First-principles data

Compound  Case  Functional  Distance from Sc to its nearest bonded neighbor at the lowest-energy domain-wall site [Å]  q_Bader(Sc) at the most stable domain-wall site [e]  Smallest Sc bond length, lower-energy domain [Å]  net Bader charge of Sc in the lower-energy domain [e]
Sc in place of Al paired with Sc in place of Al at the 180° domain wall on (21-30) in wurtzite AlN  an IDB* with a kink every 2½ cells, whose step moves those kinks, charge 0, defect at (0.333, 0.667, 0) and (-0.333, 0.333, -0.5) of the non-polar parent's cell, one defect per 82 Å² of wall  r2SCAN+rVV10  2.02  1.88  2.03  1.88